Calculated properties

Calculations on BaYAuTe<sub>3</sub> (Cmcm) with mBJ yield a calculated excess of the least direct gap over the band gap in mBJ of 0.25 eV.
Calculations on LiBiS<sub>2</sub> (P-3m1) with mBJ yield a calculated excess of the least direct gap over the band gap in mBJ of 0.02 eV.
With mBJ, we obtain for half-Heusler ZrPtPb a calculated excess of the least direct gap over the band gap in mBJ of 0.68 eV.